Computed values

optB88-vdW run on Ca2Rh4AlSi3 [C222], antimony at the silicon position (Sb_Si) (4-fold site), 1 of 9 replaced (remark: doubtful: it includes the strain energy of another functional's geometry) finished: substitution energy E_sub = 0.80 eV
LDA run on (001)-oriented NaCl-type gallium(II) telluride surface, 11.6-Å-thick slab finished: work function = 4.75 eV
HSE06 run on NbWO4 [I41md], neutral vacant niobium site (Va_Nb), 36-atom supercell, elemental reference states (remark: doubtful: it includes the strain energy of another functional's geometry) finished: formation energy E_f = 3.61 eV
HSE06+D3 run on Hf4SnS10 [C2/m], sheet, 2 layers finished: cleaving energy = 0.25 J m⁻²
HSE06 run on SnGe11 [P-4m2] finished: computed max. energy gap near EF = 0.416 eV, computed energy gap between occupied and unoccupied states = 0.416 eV
PET-OMat-S (machine-learned potential) run on Al3B3As4Sb2 [P3m1], Te substituting for As (site 2 of 4), 1 in 12 finished: substitution energy E_sub = 0.64 eV
HSE06+D3(BJ) run on Ti3S4Se2 [P3m1] finished: DOS near EF (about ±0.4 eV) = 0.122 states/eV per atom
PBEsol+D3 run on In2S2Se, isolated sheet finished: electron affinity = 5.85 eV
r2SCAN run on In2GaAl3P6 [P3m1], neutral vacant indium site (Va_In) (site 2 of 2), 36-atom supercell (remark: doubtful) finished: net spin magnetization integrated over the cell = 1.025 μB
r2SCAN+SOC run on Sr2CaPd3Sb4 [P-4m2], neutral Sb vacancy (site 1 of 3), 30-atom cell, from the pure elements (remark: doubtful: it includes the strain energy of another functional's geometry) finished: formation energy E_f = 1.02 eV
HSE06 run on Ba2Zn2AsSbF2 [P4mm] finished: computed max. energy gap near EF = 0.528 eV, computed energy gap between occupied and unoccupied states = 0.528 eV
sX-LDA run on NaSrBi [P-62m], (10-10) surface, 14.4 Å film finished: computed smallest direct gap = 0.378 eV
r2SCAN run on Pt2Al3 [P-3m1], Pb substituting for Pt, 1 in 18 finished: lattice parameter along the a axis = 4.256 angstrom, lattice parameter c = 5.193 angstrom, average distance from the impurity site to the 11 nearest atoms = 2.908 angstrom, change in cell volume per atom = 2.203 %
N12 run on Ti3O4 [I4/mmm], fluorine at the oxygen position (F_O) (4-fold site), 1 of 20 replaced (remark: doubtful: it includes the strain energy of another functional's geometry) finished: substitution energy E_sub = 0.47 eV
HSE06 run on (11-20)-oriented MgPb2S2Se surface [P3m1], 6.1-Å-thick slab finished: mean nearest-neighbour (NN) spacing = 2.591 angstrom, separation of the film's two opposite outermost atomic planes = 4.207 angstrom, shortest interatomic distance d_min = 2.436 angstrom
WC run on Mg2SeS [P-4m2] finished: polycrystalline shear modulus in the Voigt-Reuss-Hill approximation = 16.15 GPa, Hill Young's modulus EH = 43.95 GPa, mixing enthalpy with respect to F-43m MgSe and F-43m MgS = 6.909 meV atom⁻¹, Hill-averaged Poisson ratio = 0.361, polycrystalline longitudinal elastic wave velocity vl = 5.214 km s⁻¹, shear sound speed (polycrystalline) = 2.433 km s⁻¹